Calculated properties

| Compound | Symmetry | Case | Functional | Tilt of the oscillation direction away from ⟨110⟩ for the other B atom of the defect complex [deg] |
|---|---|---|---|---|
| magnesium monoxide | Fm-3m, cubic | B_Mg–B_Mg pair, charge -1, C2v symmetry, local vibrational mode: the 3rd highest of 5, shared by the defect's B and B | r2SCAN | 10 |